The reaction O-Mn(EtCp)* + NH3 → O-Mn(NH2)* + EtCpH (co-reactant's ligand exchange; following O-H* + Mn(EtCp)2 → O-Mn(EtCp)* + EtCpH; the grafted Mn is bonded to one O and one OH of the surface) on α-cristobalite SiO₂(101) surface with a single-silanol density of 4.9 nm⁻² (1.63 nm² surface cell) was studied in r2SCAN+rVV10, where its zero-point energy correction to the activation energy from the adsorbed state equals -0.15 eV, its zero-point energy correction to the transition-state energy relative to the separated reactants equals -0.05 eV and its change in the pre-reaction adsorption energy on including ZPE equals 0.10 eV.